Calculated properties

dissociation of adsorbed SiHF3 into adsorbed SiF3 and H on Rh(211)
functional: rev-vdW-DF2
remark: this method missed its lab check; the path may rise further; it probably has a faster way to split; only an estimate, as no saddle converged
intrinsic activation energy of the surface step, from the adsorbed reactant: 0.03 eV
apparent activation energy relative to the gas-phase reactant: -0.20 eV

decomposition step of surface-bound cyclic C(CH2CH3)CH2CH2CH2CH2CH2 to cyclic C(CH2CH3)CH2CH2CH2CH2CH plus adsorbed H on Mo(110)
functional: rev-vdW-DF2
remark: this method missed its lab check
intrinsic activation energy of the surface step, from the adsorbed reactant: 0.19 eV

the reaction cyclo[CH(SiI2)CHCHCHCH]* → (Cp)* + SiI2* on Si-terminated C49-TiSi2(021) (axes a < c < b)
functional: optB88-vdW//rev-vdW-DF2
remark: the same calculation in rev-vdW-DF2 missed its lab check
intrinsic activation energy of the surface step, from the adsorbed reactant: 1.04 eV

decomposition of surface-bound cyclo[C(C(CH3)2)CHCHC(CH3)(O)CHCH] to adsorbed cyclo[C(C(CH2)(CH3))CHCHC(CH3)(O)CHCH] and adsorbed H over Ru(10-11)
functional: rev-vdW-DF2
remark: this method missed its lab check
intrinsic activation energy of the surface step, from the adsorbed reactant: 0.40 eV

reaction Mo(CH3NCH2)* → Mo* + CH3NCH2* on Si-terminated hexagonal MoSi2(10-11)
functional: RPBE//rev-vdW-DF2
remark: the surface itself rearranges
intrinsic activation energy of the surface step, from the adsorbed reactant: 1.22 eV

reaction Ir(acac)(CO)2* → Ir(acac)(CO)* + CO* on Ir(111) precovered with 5.0 O per nm², 1.61 nm² cell, acac: acetylacetonate
functional: rev-vdW-DF2
remark: this method missed its lab check on clean surfaces' barriers
intrinsic activation energy of the surface step, from the adsorbed reactant: 0.54 eV
apparent activation energy relative to the gas-phase reactant: -1.95 eV
change in transition-state energy from the clean surface, with both energies relative to the gas: 0.62 eV

decomposition of adsorbed CNCNC to adsorbed CNC and adsorbed CN on the Ni(111) surface
functional: r2SCAN+rVV10//rev-vdW-DF2
remark: the same calculation in rev-vdW-DF2 missed its lab check
intrinsic activation energy of the surface step, from the adsorbed reactant: 0.66 eV

the reaction OH* → H* + O* on Pt(111)
functional: RPBE//rev-vdW-DF2
intrinsic activation energy of the surface step, from the adsorbed reactant: 1.05 eV

reaction TaH(Cp)* → Ta(Cp)* + H* on N-terminated ε-TaN(10-11)
functional: RPBE//rev-vdW-DF2
intrinsic activation energy of the surface step, from the adsorbed reactant: 0.56 eV

reaction Al(N(CH3)2)(iPr-amd)* → Al(N(CH3)2)* + iPr-amd* on Al/Co-terminated CoAl(110), iPr-amd: N,N'-diisopropylacetamidinate
functional: optB88-vdW//rev-vdW-DF2
remark: the same calculation in rev-vdW-DF2 missed its lab check; the program warned about an electronic state
intrinsic activation energy of the surface step, from the adsorbed reactant: 1.17 eV

the reaction AlCl3F* → AlCl2F* + Cl* on Al-terminated γ-TiAl(110)
functional: optB88-vdW//rev-vdW-DF2
remark: the same calculation in rev-vdW-DF2 missed its lab check
intrinsic activation energy of the surface step, from the adsorbed reactant: 0.00 eV

the reaction Ni(NO)* → Ni* + NO* on Si-terminated NiSi2(111)
functional: r2SCAN+rVV10//rev-vdW-DF2
remark: the same calculation in rev-vdW-DF2 missed its lab check
intrinsic activation energy of the surface step, from the adsorbed reactant: 0.66 eV

the reaction CNH2* → NH2* + C* on Si-terminated ZrSi2(021) (axes c < a < b)
functional: rev-vdW-DF2
remark: this method missed its lab check
intrinsic activation energy of the surface step, from the adsorbed reactant: 0.58 eV

*SiHF2 → *SiF2 + *H on t-WSi2(112) (tetragonal phase, Si-terminated)
functional: r2SCAN+rVV10//rev-vdW-DF2
remark: the same calculation in rev-vdW-DF2 missed its lab check
intrinsic activation energy of the surface step, from the adsorbed reactant: 0.70 eV

HF* + * → F* + H* on Ni/Si-terminated NiSi(111), with * a surface site
functional: optB88-vdW//rev-vdW-DF2
remark: the same calculation in rev-vdW-DF2 missed its lab check
intrinsic activation energy of the surface step, from the adsorbed reactant: 0.25 eV
apparent activation energy relative to the gas-phase reactant: -0.01 eV

the reaction cyclo[CCCH2CCHCHCHCH]* → CH2CCHCHCHCHCC* on Si-terminated PtSi(011) (axes b < a < c)
functional: rev-vdW-DF2
remark: this method missed its lab check
intrinsic activation energy of the surface step, from the adsorbed reactant: 0.55 eV